First-principles data

Formula & Symmetry & Case & Theory & Shortest N-Ta distance [Å] & Shortest N-C distance [Å] & Distance of N from the nearest ideal Ta site [Å] \\
\hline
CTa$_{2}$ & P$\bar{3}$m1 & N in an interstitial position, N at its preferred site, with 6 Ta and 2 C in its coordination shell & DFT (r2SCAN) & 2.16 & 2.61 & 2.17 \\